Computed values

compound, space group, system, functional, lowest zone-center optical phonon frequency (negative if imaginary) [1/cm]
orthorhombic VRu2, "Immm, no. 71", under biaxial strain of +1.6% in the (100) plane, MACE-MPA-0 (machine-learned potential), 38.42
AlBiO3, C2/m, +1% biaxial strain in the (001) plane, HSE06, 69.63
tetragonal Ca4SbAs, "P4/mmm, no. 123", -, PET-OMat-S (machine-learned potential), 93.59
monoclinic Sn2SiGe5, "Cm, no. 8", under biaxial strain of +2% in the (001) plane, r²SCAN, 52.54